Computed values

[DD-PBE0 on HSE06 geometries] MgO (Fm-3m), B on Mg's site next to Na on Mg's site, charge -1, spin 1/2, about Cs symmetry, nucleus: Mg with 6 O at 2.05 to 2.13 Å and 1 B at 2.53 Å, 2.53 Å from the atom with the most spin, mean of 2 alike: ²⁵Mg quadrupolar coupling constant CQ = -1.65 MHz, spin-up minus spin-down electron count in the atom's Voronoi cell = 0.006 electrons